First-principles data

Formula & Case & Functional & Remark & Initial-state ΔBE(O 1s) vs. the O mean in the defect-free film [eV] & Initial-state contribution to the O 1s binding energy shift, referenced to the same atom with no defect present [eV] \\
\hline
amorphous gallium zinc oxide with an atomic Ga:Zn ratio of 5:1 & O atom (bonded to 2 Ga and 1 Zn; 3.67 Å from the defect) at an O vacancy (charge 0; the missing O was bonded to 3 Ga; nearest metals Ga at 1.5 Å, Ga at 1.6 Å, Ga at 2.2 Å, Ga at 3.4 Å and Ga at 3.7 Å) & DFT-r2SCAN & not checked against measurements; a learned potential made the glass; with the core hole its sign may differ & 0.39 & 0.22 \\
amorphous indium gallium zinc oxide with an atomic ratio of In:Ga:Zn = 10:1:1 & O atom (bonded to 4 In; 3.26 Å from the defect) at an O vacancy (charge +2; the missing O was bonded to 2 In, 1 Ga and 1 Zn; nearest metals Zn at 1.9 Å, In at 2.3 Å, In at 2.5 Å, Ga at 2.5 Å and Ga at 3.6 Å) & DFT-r2SCAN & not checked against measurements; a learned potential made the glass; without the cell's charged background, about 0.2 eV higher per unit of positive charge; with the core hole its sign may differ & 0.68 & 0.24 \\